First-principles data

The (010) surface of HfTiO4 [P2/c] (ending in 2 O over Ti) was studied in r2SCAN meta-GGA, where its energy of occupied surface states above the valence band maximum equals 0.75 eV and its azimuthally averaged tensile surface stress equals 4.6 N/m. Within r2SCAN meta-GGA, the (101) face of SrMgO₂ [Pnma] (outermost layer Mg, subsurface O) is found to have an energy of occupied surface states above the valence band maximum of 0.37 eV, an energy of the lowest unoccupied surface state below the CBM of 1.06 eV and an azimuthally averaged tensile surface stress of -0.1 N/m. Within r2SCAN+U, the (100) face of Fe(SeO₃)F [P2₁/c] (outermost layer O, subsurface FeO) is found to have an energy of occupied surface states above the valence band maximum of 0.25 eV and an azimuthally averaged tensile surface stress of 0.9 N/m. Within r2SCAN meta-GGA, the (101) face of CaZnSbF [P4/nmm] (outermost layer Ca, subsurface ZnF) is found to have an energy of occupied surface states above the valence band maximum of 0.29 eV and an azimuthally averaged tensile surface stress of 0.0 N/m. Within r2SCAN meta-GGA, the (010) face of O-form P₂O₅ (outermost layer O, subsurface P) is found to have an energy of occupied surface states above the valence band maximum of 1.90 eV and an azimuthally averaged tensile surface stress of 0.7 N/m. The (111̄) face of MgNbF₆ [C2/m] (outermost layer half a plane of F, subsurface F) was studied in r2SCAN meta-GGA, where its energy of occupied surface states above the valence band maximum equals 0.35 eV and its azimuthally averaged tensile surface stress equals 0.0 N/m. The (121) face of In₂Cr₃F₈ [P1̄] (outermost layer 4 F, subsurface InCr) was studied in r2SCAN+U+rVV10, where its energy of occupied surface states above the valence band maximum equals 0.11 eV and its azimuthally averaged tensile surface stress equals 0.1 N/m. Within r2SCAN meta-GGA, the (11̄0) face of BaBi₆O₄(PO₄)₄ [P1̄] (outermost layer Bi, subsurface O) is found to have an energy of occupied surface states above the valence band maximum of 0.40 eV and an azimuthally averaged tensile surface stress of 0.2 N/m.